Simulation summary

- PbMgS2 (P3m1), at 2 GPa: LDA electron effective mass m* 0.46 mₑ
- YCr4C4 (I4/m): GGA-PBEsol (remark: doubtful) net magnetic moment μ 0.0 Bohr magnetons per atom
- monoclinic Ag4Pt4ScY3 (Cm, No. 8), +3.6% uniaxial strain along [100]: r²SCAN longest Y bond length in the first coordination shell 3.280 Å, average strain perpendicular to the loading direction -1.446 %
- tetragonal Co8Ta2TiW (P-4m2, No. 115): GGA-PBEsol mean atomic volume 12 Å³/atom
- tetragonal AtLu3O4 (P4/mmm, No. 123): PET-MAD-S 1.6 (machine-learned potential) compression modulus 68 GPa
- rhombohedral Ir4MgTi3 (R-3m, No. 166): vdW-DF-C09 (remark: doubtful: it includes the strain energy of another functional's geometry) E_form -0.8 eV per atom
- orthorhombic Nb2PtW3 (Cmmm, No. 65): r²SCAN theoretical density 15.72 g/cm³, ⟨d_NN⟩ 2.750 Å, a 4.411 Å, b-axis length 13.22 Å, c-axis lattice parameter 3.378 Å, d_avg (W site to first-shell neighbours) 2.919 Å
- tetragonal Ga2GeIr4Mg4Si (I4mm, No. 107): HSE06 near-Fermi-level density of states (DOS, window half-width ≈ 0.4 eV) 0.230 states/eV per atom
- tetragonal CoPt2Zn (P4mm, No. 99), on the lattice of CoNi2Zn: MVS near-Fermi-level density of states (DOS, window half-width ≈ 0.2 eV) 0.536 states/eV per atom, mean Fermi speed 5.276 10⁵ m/s, degree of spin polarisation around E_F -49.33 %, maximum local spin moment 1.534 Bohr magnetons
- monoclinic C6Ti5V (C2/m, No. 12): PET-MAD-S 1.6 (machine-learned potential) (remark: without LO-TO splitting) maximum zone-center phonon frequency (no LO-TO splitting) 709 cm⁻¹
- CaCuSb (P63/mmc): WC (remark: doubtful: it includes the strain energy of another functional's geometry) E_form -0.7 eV per atom
- LuZnPO (R-3m), +2.4% uniaxial strain along [0001], other dimensions held: HSE06 ⟨d_NN⟩ 2.297 Å, min. O–1NN distance 2.235 Å, longest O bond length in the first coordination shell 2.288 Å
- rhombohedral Xe (R-3m, No. 166), at 4 GPa: HISS (remark: doubtful: it includes the strain energy of another functional's geometry) enthalpy relative to the fcc phase -0.020 meV atom⁻¹
- orthorhombic BrCl2IPtRb2 (Amm2, No. 38): GGA-PBEsol E_form -1.3 eV per atom
- orthorhombic Cd3STe2 (Imm2, No. 44), -3% biaxial strain in the (001) plane, other dimensions held: LDA calculated bandgap energy 0.5 eV
- cubic perovskite Cl3CsPb, +3% uniaxial strain along [110], other dimensions held: WC calculated bandgap energy 1.9 eV